{"formula": "tetragonal silver gallium sulfide", "xc": "revPBE", "theoretical smallest valence-to-conduction band gap at the same k-point [eV]": 1.147, "experiment": "band gap 2.7 eV"}
{"formula": "In2BP2As", "sg": "I-4m2", "case": "(100) surface, 5.7 Å film", "xc": "DFT-PBE", "work function Φ [eV]": 4.76}